Simulation summary

According to r2SCAN+U, a (100)-oriented Cs2 F6 Fe1 Rb1 surface (space group #225) has a surface formation energy of 0.37 J/m^2. At the r2SCAN level, a (110)-oriented half-Heusler LiAuSb surface shows a surface formation energy of 0.65 J/m^2. At the r2SCAN level, a (11-20)-oriented Al1 Ir1 Si6 surface (space group #166) shows a surface formation energy of 1.42 J/m^2. According to r2SCAN+rVV10, a (105)-oriented F4 Hf1 surface (space group #139) has a surface formation energy of 0.37 J/m^2.